compound; space group; system; theory; magnetization M [μ_B/atom]
Mg₄CePtAg₂; R3̄m; under uniaxial strain of -1.5% in the [112̄0] direction, other dimensions fixed; GGA-PBEsol; 0.1